First-principles data

Formula & Space group & Theory & Mean density of states in a window of roughly ±0.2 eV centred on E_F [states/eV per atom] & ħω_p (directional average) [eV] & Orientationally averaged ρλ figure of merit [10⁻¹⁶ Ω m²] \\
\hline
TiMoN & No. 74 & r²SCAN & 0.582 & 3.891 & 12.25 \\